Computed values

Q: What does r2SCAN+rVV10 give for cubic BaSnO₃(110) with a rhombohedral B₆As(101̄1) overlayer?
A: The work of separation is 2.43 J/m^2, the d_min (film–substrate) is 1.42 Å and the interfacial dipole energy is 1.00 eV.